{"formula": "FeCrB2", "sg": "Amm2, orthorhombic", "xc": "MS-B86bl", "volume per atom [Å³/atom]": 8.2}